cadmium aluminate (CdAl2O4) (R-3, no. 148) by r2SCAN => density ρ 4.09 g/cc, formation energy ΔEcp relative to the most competing phases 14 meV atom⁻¹, cohesive energy 5.51 eV per atom
Pt17SiO36 (P-3m1) by optB86b-vdW => density ρ 10.32 g/cc, formation energy ΔEcp relative to the most competing phases 71 meV atom⁻¹
LiBaSb (P6_3/mmc, no. 194) by r2SCAN+rVV10 => density ρ 4.65 g/cc, formation energy ΔEcp relative to the most competing phases -70 meV atom⁻¹, cohesive energy 3.35 eV per atom
PbHfO3 (I4/m) by r2SCAN => density ρ 8.46 g/cc, formation energy ΔEcp relative to the most competing phases 89 meV atom⁻¹, cohesive energy 6.23 eV per atom
PdHfF6 (R-3, no. 148) by r2SCAN+rVV10 => density ρ 5.86 g/cc, formation energy ΔEcp relative to the most competing phases 60 meV atom⁻¹, cohesive energy 5.11 eV per atom
Ba3Al2Ge3 (Cmcm, no. 63) by r2SCAN => density ρ 4.89 g/cc, formation energy ΔEcp relative to the most competing phases 22 meV atom⁻¹, cohesive energy 3.70 eV per atom, DOS at the Fermi level 0.18 per eV per atom
Pr3OsO7 (Cmcm, no. 63) by HSE06 => density ρ 7.65 g/cc, formation energy ΔEcp relative to the most competing phases -21 meV atom⁻¹
Mg4Zr12N15 (Im-3m, no. 229), spin-paired calculation by r2SCAN => density ρ 6.22 g/cc, cohesive energy 6.48 eV per atom, DOS at the Fermi level 0.192 per eV per atom
CuGaSiSe4 (I-4) by r2SCAN+rVV10 => density ρ 5.06 g/cc, formation energy ΔEcp relative to the most competing phases 0 meV atom⁻¹, cohesive energy 3.78 eV per atom [observed: CuGaSiSe4 (tetragonal): density = 4.74 g/cm³]
BaCu2GeS4 (P3_121, no. 152) by r2SCAN+rVV10 => density ρ 4.58 g/cc, formation energy ΔEcp relative to the most competing phases -1 meV atom⁻¹, cohesive energy 4.32 eV per atom [observed: BaCu2GeS4 (trigonal): density = 4.473 g/cm³ (from lattice parameters, X-ray)]
Ba16Zr3Ti12WO48 (R3m, no. 160) by r2SCANh => density ρ 6.25 g/cc, formation energy ΔEcp relative to the most competing phases 11 meV atom⁻¹
orthorhombic antiperovskite Ca3GeO (Pnma, no. 62) by r2SCAN+rVV10 => density ρ 3.36 g/cc, formation energy ΔEcp relative to the most competing phases -26 meV atom⁻¹, cohesive energy 4.49 eV per atom
FeNi31 (I4/mmm, no. 139) by r2SCAN => density ρ 9.22 g/cc, formation energy ΔEcp relative to the most competing phases 6 meV atom⁻¹, cohesive energy 4.66 eV per atom, DOS at the Fermi level 1.15 per eV per atom
Cu5Au5Al2 (C2/m, no. 12) by r2SCAN => density ρ 12.93 g/cc, formation energy ΔEcp relative to the most competing phases 12 meV atom⁻¹, cohesive energy 3.81 eV per atom, DOS at the Fermi level 0.30 per eV per atom
Zr6O2N (P-31m, no. 162) by r2SCAN => density ρ 6.76 g/cc, formation energy ΔEcp relative to the most competing phases 55 meV atom⁻¹, cohesive energy 6.69 eV per atom, DOS at the Fermi level 0.32 per eV per atom
Zr10Al3Sb3 (P-62m, no. 189) by PBEsol => density ρ 6.69 g/cc, formation energy ΔEcp relative to the most competing phases 36 meV atom⁻¹, DOS at the Fermi level 0.49 per eV per atom